Calculated properties

polar Pca2₁ ZrO2 containing La on 6.25% of cation sites together with compensating O-site vacancies on 1.56% of O sites ((001) film, ε_xx = ε_yy = -2%, single SQS cell (Zr30La2O63), lowest unconstrained switching pathway found, 32 f.u. switched) was studied in DFT-r2SCAN (remark: not checked against measurements), where its ferroelectric switching energy barrier equals 30.5 meV per formula unit.
Within r2SCAN+rVV10, polar orthorhombic (Pca21) HfO2 with Al on 12.5% of the cation sites and compensating vacancies on 3.12% of the O sites ((111) film at -2% biaxial strain, one quasi-random Hf28Al4O62 cell, lowest unconstrained path found for polarization reversal in 32 formula units) (remark: not checked against measurements; a more distorted form of the stress-free polar phase is lower; the path passes a structure below both polar states; the saddle is unconfirmed; its saddle is one of uniform reversal) is found to have a ferroelectric switching energy barrier of 0.5 meV per formula unit.
wurtzite BeO with Zn on 33.3% of the cation sites (stress-free, one quasi-random Be32Zn16O48 cell, lowest unconstrained path found for polarization reversal in 48 formula units) was studied in DFT-PBEsol (remark: not checked against measurements), where its ferroelectric switching energy barrier equals 40.5 meV per formula unit.
Within DFT-r2SCAN, polar orthorhombic (Pca21) HfO2 with La on 6.25% of the cation sites and compensating vacancies on 1.56% of the O sites ((111) film at +2% biaxial strain, one quasi-random Hf30La2O63 cell, lowest unconstrained path found for polarization reversal in 32 formula units) (remark: not checked against measurements) is found to have a ferroelectric switching energy barrier of 38.2 meV per formula unit.
Within DFT-PBEsol, polar orthorhombic (Pca21) Hf0.5Zr0.5O2 with Ce on 12.5% of the cation sites ((111) film at +2% biaxial strain, one quasi-random Hf14Zr14Ce4O64 cell, uniform polarization reversal through the tetragonal structure) (remark: not checked against measurements) is found to have a ferroelectric switching energy barrier of 26.7 meV per formula unit, a ΔE(reversed − initial), same dopant site occupancy of -4.2 meV per formula unit and a P_sp (half the switching charge along c) of 43.1 μC cm⁻².
HfO2 (polar orthorhombic, Pca2_1) co-doped with Al on 6.25% and Gd on 6.25% of cation sites, with charge-compensating vacancies on 3.12% of the O sublattice (zero stress, single Hf28Al2Gd2O62 SQS cell, homogeneous polarization switching with polar and spacer layers interchanged) was studied in DFT-PBEsol (remark: not checked against measurements; the polar phase is strongly distorted), where its ferroelectric switching energy barrier equals 34.3 meV per formula unit, its ΔE(reversed − initial), same dopant site occupancy equals 26.9 meV per formula unit and its P_sp (half the switching charge along c) equals 34.0 μC cm⁻².
polar Pca2₁ HfO2 containing Na on 6.25% of cation sites together with compensating O-site vacancies on 4.69% of O sites (zero pressure, single Hf30Na2O61 SQS realization, lowest switching path found with all atoms free to move independently, 32 f.u.) was studied in HSE06 on r2SCAN+rVV10 geometries (remark: not checked against measurements; the path passes a structure below both polar states), where its ferroelectric switching energy barrier equals 6.6 meV per formula unit.
Within DFT-r2SCAN, polar orthorhombic (Pca21) Hf0.5Zr0.5O2 with Al on 6.25% of the cation sites, Gd on 6.25% of the cation sites and compensating vacancies on 3.12% of the O sites (stress-free, one quasi-random Hf14Zr14Al2Gd2O62 cell, uniform polarization reversal with oxygen crossing the cation planes, through Pbcm) (remark: not checked against measurements) is found to have a ferroelectric switching energy barrier of 161.6 meV per formula unit, a ΔE(reversed − initial), same dopant site occupancy of 5.8 meV per formula unit and a P_sp (half the switching charge along c) of 79.0 μC cm⁻².
Within DFT-r2SCAN, Hf0.5Zr0.5O2 (polar orthorhombic, No. 29) doped with Ge and Ce on 6.25% and 6.25% of the cation sites respectively (zero stress, single Hf14Zr14Ge2Ce2O64 SQS, homogeneous polarization switching via Pbcm, O ions crossing the cation planes) (remark: not checked against measurements) is found to have a ferroelectric switching energy barrier of 162.1 meV per formula unit, a ΔE(reversed − initial), same dopant site occupancy of -5.9 meV per formula unit and a P_sp (half the switching charge along c) of 79.1 μC cm⁻².
polar Pca2₁ HfO2 containing Sc on 6.25% of cation sites together with compensating O-site vacancies on 1.56% of O sites ((111) film, ε_xx = ε_yy = -3%, single SQS cell (Hf30Sc2O63), lowest unconstrained switching pathway found, 32 f.u. switched) was studied in DFT (LDA) (remark: not checked against measurements; the path passes a structure below both polar states), where its ferroelectric switching energy barrier equals 18.5 meV per formula unit.
Within r2SCAN+rVV10, polar Pca2₁ ZrO2 containing Ga on 6.25% of cation sites together with compensating O-site vacancies on 1.56% of O sites ((001) film, ε_xx = ε_yy = +1%, single SQS cell (Zr30Ga2O63), lowest unconstrained switching pathway found, 32 f.u. switched) (remark: not checked against measurements; the path passes a structure below both polar states) is found to have a ferroelectric switching energy barrier of 18.5 meV per formula unit.
Within DFT-PBEsol, ZrO2 (polar orthorhombic, No. 29) doped with Y and V on 6.25% and 6.25% of the cation sites respectively (zero stress, single Zr28Y2V2O64 SQS, homogeneous polarization switching via Pbcm, O ions crossing the cation planes) (remark: not checked against measurements) is found to have a ferroelectric switching energy barrier of 110.8 meV per formula unit, a ΔE(reversed − initial), same dopant site occupancy of 6.3 meV per formula unit and a P_sp (half the switching charge along c) of 76.4 μC cm⁻².
polar orthorhombic (Pca21) Hf0.5Zr0.5O2 with Al on 3.12% of the cation sites, Sc on 3.12% of the cation sites and compensating vacancies on 1.56% of the O sites (stress-free, one quasi-random Hf15Zr15AlScO63 cell, uniform polarization reversal with the polar and spacer layers swapping roles) was studied in DFT-PBEsol (remark: not checked against measurements; another path to the same state is lower), where its ferroelectric switching energy barrier equals 85.3 meV per formula unit.
wurtzite GaN with Zn on 8.33% of the cation sites and Hf on 8.33% of the cation sites ((0001) film at 0% biaxial strain, one quasi-random Ga40Zn4Hf4N48 cell, uniform polarization reversal through the layered hexagonal structure) was studied in HSE06 on r2SCAN+rVV10 geometries (remark: not checked against measurements), where its ferroelectric switching energy barrier equals 455.1 meV per formula unit.
Hf0.5Zr0.5O2 (polar orthorhombic, No. 29) doped with La and Mo on 12.5% and 6.25% of the cation sites respectively (zero stress, single Hf13Zr13La4Mo2O64 SQS, homogeneous polarization switching via Pbcm, O ions crossing the cation planes) was studied in DFT-PBEsol (remark: not checked against measurements), where its ferroelectric switching energy barrier equals 153.3 meV per formula unit, its ΔE(reversed − initial), same dopant site occupancy equals 3.2 meV per formula unit and its P_sp (half the switching charge along c) equals 74.9 μC cm⁻².
Within HSE06 on r2SCAN+rVV10 geometries, HfO2 (polar orthorhombic, Pca2_1) co-doped with Y on 6.25% and Gd on 6.25% of cation sites, with charge-compensating vacancies on 3.12% of the O sublattice (no applied stress, one quasirandom Hf28Y2Gd2O62 supercell, single-domain homogeneous reversal by way of the T phase (P4_2/nmc)) (remark: not checked against measurements) is found to have a ferroelectric switching energy barrier of 39.8 meV per formula unit.